Calculated properties

## TaReS2Te2 [P3m1, trigonal]
PET-OMAD-S (machine-learned potential) results
remark: doubtful: it includes the strain energy of another functional's geometry
formation energy: -0.37 eV/atom

## Pb2InAsO6 [P4/mmm, tetragonal], lattice parameters set to Pb2InNbO6 values
DFT (PBE) results
DOS near EF (about ±0.2 eV): 0.049 states/eV per atom

## HfSeTe, atomically thin sheet, +2.4% equibiaxial in-plane strain
RPBE results
E_vac − E_CBM: 4.50 eV

## NbNBr [P-3m1, trigonal]
DFT (LDA) results
formation energy: -0.79 eV/atom

## cubic BaZrO3 [Pm-3m, cubic], input structure: Amm2 (No. 38)
DFT (LDA) results
formation energy: -3.68 eV/atom
experimental value: formation enthalpy -1779.5 kJ/mol (298 K)

## TiTaVSi6 [P2, monoclinic], biaxial ε∥ = -1%, (001) plane
DFT (PBEsol) results
DOS near EF (about ±0.2 eV): 0.281 states/eV per atom
strain energy per atom: 4.058 meV atom⁻¹
average in-plane stress (tensile positive): -4.824 GPa

## TiTaRu2 [Fm-3m]
DFT (PBEsol) results
remark: without LO-TO splitting
highest Γ-point phonon frequency: 221 cm^-1

## ordered Hg0.5Zn0.5S [P2, monoclinic], +2.4% uniaxial deformation along [001]
DFT (PBEsol) results
remark: doubtful: the gap is so narrow that the bands may be inverted
hole eff. mass (directional harmonic avg.): 0.678 m_0

## Fe2Al2As2O9 [Pbam, orthorhombic]
PBE+U results
formation energy: -2.24 eV/atom

## orthorhombic NiGe [Pnma, orthorhombic], (010) in-plane biaxial strain of -3%, no out-of-plane cell relaxation
DFT (r2SCAN) results
DOS near EF (about ±0.2 eV): 0.262 states/eV per atom

## α-CsCl
HSE06@PBE results
computed min. direct gap: 6.274 eV
experimental value: band gap 8.3 eV (CsCl type, mostly low-temperature values)

## TiW [Pm-3m, cubic], -2.4% uniaxial deformation along [111]
DFT (PBEsol) results
average volume per atom: 15.5 Å³ per atom

## In2Ga2P3As [R3m], +3% uniaxial strain along [0001]
DFT (r2SCAN) results
computed min. direct gap: 0.367 eV

## SmRh2InBi [I4mm, tetragonal]
DFT (r2SCAN) results
total magnetic moment per atom: 1.19 Bohr magnetons per atom

## Co2CuAl [P-6m2]
WC results
total magnetic moment per atom: 0.57 Bohr magnetons per atom

## Ta3W2Cr3N4 [P4mm], at 6 GPa
DFT (PBE) results
DOS near EF (about ±0.4 eV): 0.373 states/eV per atom